First-principles data

When Ca1 Hg1 O2 [R-3m] is calculated with r2SCAN+rVV10, the computed energy gap is 2.81 eV.

We ran r²SCAN on Na4F [R-3m] and found that its volume per atom is 25.7 Å³ per atom.

When Mg6 S1 Se5 [C2/m] is calculated with HSE06, the computed lowest direct bandgap is 2.89 eV.

We ran a learned potential, on a structure that the potential relaxed and DFT didn't on ZrNiGe [F-43m] and found that its volume after relaxation with a machine-learning interatomic potential instead of DFT is 16.61 Å³ per atom, its MLIP formation energy (MLIP-relaxed structure, no DFT relaxation) is -0.811 eV per atom and its machine-learned force field energy above the hull of competing phases (MLFF-optimised geometry, not optimised by DFT) is 36 meV/atom.

We ran r2SCAN+rVV10 on As4 Ga2 Mg1 Si1 [I-4] and found that its incompressibility is 70 GPa.

When a P4 Pd3 S2(100) slab [Pbca] is calculated with r2SCAN+rVV10, the surface energy γ is 0.25 J/m².

When Tl5AgS8 [P-4] is calculated with r2SCAN+rVV10, the heat of formation is -0.17 eV per atom.

We ran r²SCAN on Ba1 Ca1 Mg1 N4 W1 [P-1] and found that its volume per atom is 15.4 Å³ per atom.